{"formula": "OH(ads) on Mo(321) with an initial acetylacetonate coverage of 1.8 per nm²", "case": "1.67 nm² cell, acac: acetylacetonate", "xc": "r2SCAN+rVV10//rev-vdW-DF2", "remark": "the same calculation in rev-vdW-DF2 missed its lab check on clean surfaces; the layer has a lower arrangement that the search missed", "formation energy (against H2O(g) and H2(g)) [eV]": -1.98}
{"formula": "h-boron nitride", "sg": "P63/mmc", "case": "C_B-C_B associate, at the measured lattice, charge +1, spin 1/2, about C2v symmetry, nucleus: N with 1 C at 1.39 Å and 2 B at 1.47 to 1.48 Å, 1.39 Å from the atom with the most spin, mean of 2 alike", "xc": "hybrid DFT (HSE06)", "net p spin on the atom (in its PAW sphere) [electrons]": 0.009}
{"formula": "Ir(CH2CHCH2)3* → Ir(CH2CHCH2)2* + CH2CHCH2* on Ir(111) with 1.9 CH2CHCH2/nm² preadsorbed", "case": "A = 1.61 nm²", "xc": "harmonic transition-state theory on RPBE//rev-vdW-DF2", "remark": "any barrier to entering the layer is left out; may be too fast, as any rise to the separated fragments isn't counted", "log10 of the reaction probability per collision from the gas (300 °C, if the layer doesn't block it)": -17.7}
{"formula": "a Se vacancy with added Cl near the interface of amorphous HfO2 on monolayer WSe2", "case": "1.6 Å into the monolayer WSe2 from interface 1", "xc": "r2SCAN+rVV10", "remark": "one site in one model; a metastable level in HSE06; the same calculation in HSE06 missed its lab check", "transition level above valence band of monolayer WSe2 (+1/0) [eV]": 1.05}
{"formula": "amorphous gallium-zinc oxide (1:5 Ga:Zn)", "case": "Zn atom (with a share of the trapped electrons; neighbours O at 1.95, 1.99 and 1.99 Å; nearest metal Zn at 2.38 Å; 2.07 Å from the defect) at an O vacancy (charge 0; the missing O was bonded to 5 Zn; nearest metals Zn at 1.9 Å, Zn at 2.0 Å, Zn at 2.1 Å, Zn at 2.4 Å and Zn at 2.6 Å)", "xc": "DFT (r2SCAN)", "remark": "a learned potential made the glass", "gain of s electrons in the atom's sphere (relative to the same atom without the defect)": 0.06}
{"formula": "α-cristobalite SiO2(101) with a single-silanol density of 4.9 nm⁻²", "case": "band of the O-H stretch of weakly hydrogen-bonded OH bonded to Si (2 modes per cell) at the reacting site after the step Al-O-H* + HfCl4 → Al-O-HfCl3* + HCl (earlier: AlMe3 monomer binds at O-H and loses Me as CH4, then H2O replaces the grafted group's Me with OH, releasing CH4 (twice)), simulation cell of 1.6 nm²", "xc": "r2SCAN+rVV10", "remark": "not checked against measurements; the product may have lower forms", "infrared intensity (per cell, field normal to the surface) [km/mol]": 94}
{"formula": "CH3C(CH3)NCCH2(ads) → CH3CCH3(ads) + CH2CN(ads) on NiSi(010) (Ni–Si termination, axis order b < a < c)", "xc": "r2SCAN+rVV10//rev-vdW-DF2", "remark": "not checked against measurements", "reaction energy (each species adsorbed separately) [eV]": -0.28}
{"formula": "bixbyite indium sesquioxide", "case": "Ca_In, at the In site with 6 O neighbors (average distance 2.18 Å), spin moment 1 μB in the 0 charge state and 0 μB in the -1 charge state", "xc": "DD-r2SCAN", "remark": "the same atoms are lower as another defect; from an extrapolated curve; such barriers missed their lab check, and real ones can be far lower", "Marcus capture barrier (electron capture at charge 0) [eV]": 0.31}
{"formula": "non-crystalline In–Ga–Zn oxide with [In]:[Ga]:[Zn] = 1:4:1", "case": "Zn atom (bonded to 5 O; 2.80 Å from the defect) at interstitial H (charge -1; as H on metal; nearest metals Ga at 1.6 Å, Ga at 1.8 Å, Zn at 2.8 Å, Ga at 3.1 Å and In at 3.2 Å)", "xc": "HSE06 on r2SCAN geometries", "remark": "such values missed their lab check; a learned potential made the glass; usually not the lowest form at this charge", "quadrupole coupling C_Q of ⁶⁷Zn [MHz]": 14.8}
{"formula": "aqueous-phase Si-C oxidation of Si(OH)F2-CH2SiH3 (cluster model of either SiC or SiCO) by H2O2", "case": "3 extra explicit H2O, [etchant] = 1 M, multistep oxidation pathway", "xc": "ωB97M-V/SMD//B3LYP-D4", "remark": "this method missed its lab check; the change with temperature is unreliable; probably too high, as this functional overestimates saddles with a long O-O bond", "Gibbs energy barrier at 80 °C (largest rise from the reactants or any minimum reached first) [kJ/mol]": 145.7, "log10 of the Eyring rate per bond in s⁻¹ (80 °C, 1 mol/L of etchant)": -8.7}
{"formula": "elemental silicon (Si)", "case": "Se_Si-v_Si associate, most favourable atomic arrangement for each defect charge", "xc": "hybrid DFT (HSE06)", "remark": "the spin is unsure", "transition level above valence band (+1/0) [eV]": 0.57, "pressure coefficient of the transition level's height above the valence band (+1/0) [meV/GPa]": 9, "pressure coefficient of the transition level's depth below the conduction band (+1/0) [meV/GPa]": -27}
{"formula": "interstitial O in the subsurface of Si-terminated IrSi(011)", "case": "axes b < a < c, weakest-bound atom of a 10.2 O atoms/nm² adlayer (8 per cell), rest left on the surface, most stable site 2.15–4.3 Å below the surface", "xc": "BEEF-vdW on rescaled rev-vdW-DF2 geometries", "remark": "the same calculation in rev-vdW-DF2 missed its lab check on pure metals; the layer reconstructs the surface, and other reconstructions may be lower", "energy relative to O on the surface [eV]": 3.13}
{"formula": "dissociation of adsorbed Ti(CH3)2 into adsorbed Ti(CH3) and CH3 on Si/Ti-terminated C54-TiSi2(131) (axis setting a < b < c)", "xc": "RPBE//rev-vdW-DF2", "remark": "the surface itself rearranges; no saddle was found on the path", "energy of the proposed path's top above the adsorbed reactant [eV]": 1.27}
{"formula": "borosilicate glass with four B to 15 Si (modelled as Si30B8O72)", "case": "reaction Si-O + NH3 → Si-NH2 + H-O of one molecule with one Si-O bond, at one 1.62 Å bond picked for a low transition state, with the attacked Si bonded to 4 O, and the leaving O to 1 B and 1 Si at an angle of 126° to the bond, with the molecule beside it, before it reacts", "xc": "r2SCAN+rVV10", "remark": "the glass is a bond-switching model", "Bader charge of the attacked Si [e]": 3.27, "Bader charge of the leaving O [e]": -1.62, "Bader charge of the molecule's N [e]": -1.18, "Bader charge of the transferred H [e]": 0.39}
{"formula": "2H-WS2 (P63/mmc) with Cl on 6.25% of the S sites (2.3×10²¹ cm⁻³)", "case": "bulk layered crystal, periodic array of neutral dopants, at the undoped r2SCAN+rVV10 lattice, site symmetry 3m, no spin-orbit coupling", "xc": "HSE06 on r2SCAN+rVV10 geometries", "remark": "not checked against measurements; another form is close in energy, and other methods may prefer it; the sampled k-points may miss some valleys", "Fermi level above the conduction band edge (undoped host with as many electrons in jellium) [eV]": 0.277}
{"formula": "amorphous In-Ga-Zn oxide (In:Ga:Zn = 5:1:3)", "case": "O atom (of a hydroxyl; neighbours In at 2.19 Å (which has 6 O), In at 2.32 Å (5 O), In at 2.41 Å (6 O); H at 0.985 Å; 0.98 Å from the defect) at two interstitial H from a split H2 (charge 0; as one H on metal and a hydroxyl; the metals nearest to either H are Zn at 1.7 Å, Zn at 2.0 Å, In at 2.5 Å, In at 2.6 Å and In at 2.6 Å)", "xc": "DFT (r2SCAN)", "remark": "not checked against measurements; a learned potential made the glass; with the core hole its sign may differ", "initial-state O 1s binding-energy shift (relative to its element's mean in the defect-free film) [eV]": 0.97, "initial-state O 1s binding-energy shift (relative to the same atom without the defect) [eV]": 1.05}
{"formula": "Cl on O's site in amorphous Ga-Zn oxide (Ga:Zn = 1:1)", "case": "at an O site originally bonded to Ga at 1.85 Å, Ga at 1.89 Å, Zn at 1.97 Å, Fermi level at the conduction band minimum, against ½Cl2 and ½O2", "xc": "HSE06 (relaxed in HSE06)", "remark": "a learned potential made the glass; not checked against measurements; one site in one model", "formation energy (charge +1) [eV]": 2.41}
{"formula": "amorphous Ga2O3", "case": "O atom (bonded to 3 Ga; 3.09 Å from the defect) at an O vacancy (charge 0; the missing O was bonded to 3 Ga; nearest metals Ga at 1.4 Å, Ga at 1.5 Å, Ga at 2.8 Å, Ga at 3.2 Å and Ga at 3.3 Å)", "xc": "DFT (r2SCAN)", "remark": "such values missed their lab check; a learned potential made the glass", "quadrupole coupling C_Q of ¹⁷O [MHz]": 5.65, "field-gradient asymmetry η": 0.51}
{"formula": "clean InP(110)", "case": "surface P atom (bonded to H and 3 In; 0.4 Å below the adsorbate-free surface's top heavy atom) beside the adsorbed product of the step MeOH → OMe* + H* (MeOH dissociates at a bond to H), 0.68 nm⁻² coverage", "xc": "r2SCAN on r2SCAN+rVV10 geometries", "remark": "the product may have lower forms", "Bader charge of P (ground state) [e]": -0.17, "Bader charge of P (with the core hole, counting its charge) [e]": -0.52}
{"formula": "diamond (carbon)", "case": "Mg_C-Si_C associate, charge -1, spin 1/2, about Cs symmetry, nucleus: Si with 4 C at 1.83 to 1.94 Å and 1 Mg at 2.22 Å, part of the defect, 1.94 Å from the atom with the most spin", "xc": "r2SCAN on HSE06 geometries", "remark": "the isotropic part lacks core polarization", "isotropic ²⁹Si hyperfine coupling a [MHz]": 3.73, "axial ²⁹Si hyperfine coupling b (A∥ = a + 2b) [MHz]": -3.38}
{"formula": "HfZrO4", "sg": "Pc", "case": "La on Hf's site next to Si on Hf's site, polar orthorhombic phase, Hf and Zr in alternate (001) planes, charge 0, spin 1/2, about C1 symmetry, nucleus: Zr with 7 O at 2.05 to 2.26 Å, 2.26 Å from the atom with the most spin", "xc": "hybrid DFT (HSE06)", "remark": "a lower, rearranged state exists", "quadrupole coupling eQVzz/h of ⁹¹Zr [MHz]": -41.8, "field-gradient asymmetry η": 0.07, "net spin on the atom (in its Voronoi cell) [electrons]": -0.012, "net s spin on the atom (in its PAW sphere) [electrons]": -0.002, "net p spin on the atom (in its PAW sphere) [electrons]": -0.001, "net d spin on the atom (in its PAW sphere) [electrons]": -0.008}
{"formula": "ordered inverse spinel dizinc stannate", "sg": "P4122", "case": "Al_Sn", "xc": "r2SCAN with HSE06 band edges", "remark": "this method missed its lab check", "lowest stable charge [e]": -1}
{"formula": "Au on Si's site with added H near the interface of SiO2 on Si(001)", "case": "3.6 Å into the Si from interface 1", "xc": "DFT (r2SCAN)", "remark": "one site in one model; not checked against measurements", "binding energy (positive if bound) relative to a free H atom (Fermi level at the CBM of Si) [eV]": 2.15}
{"formula": "HfSiO4", "sg": "I41/amd", "case": "Bi on Si's site, in the growth that favours it most, with chemical potentials relative to the elements of -1.72 eV for Bi and -7.1 eV for Si", "xc": "r2SCAN with HSE06 band edges", "remark": "not converged with the cell's size; not checked against measurements", "formation energy with Fermi level at valence band top (charge +1) [eV]": 2.33, "formation energy with Fermi level at valence band top (charge -1) [eV]": 7.71, "formation energy with Fermi level at valence band top (charge -2) [eV]": 14.04, "formation energy with Fermi level at valence band top (charge -3) [eV]": 20.37, "formation energy with Fermi level in mid gap [eV]": 4.09}